Simulation summary

crystal & space group & system & functional & mean outward shift of the defect site's first shell of neighbours [Å] & largest shift of a host atom [Å] \\
\hline
In3Ga3PAs5 & R3 & neutral As vacancy (site 3 of 3), 24-atom cell & PBEsol & -0.290 & 1.055 \\
rhombohedral CaZnPI & R3m & neutral Zn-site vacancy, 28-site supercell & PBE & 0.132 & 0.136 \\
rhombohedral IGZO (InGaZnO4) & R3m & neutral O-site vacancy (next to 3 Ga), 28-site supercell & PBEsol & -0.093 & 0.109 \\
Nb4C2PS & P-6m2 & neutral C vacancy, under +2.4% of biaxial strain in the (0001) plane, 32-atom cell & PBE & 0.029 & 0.081 \\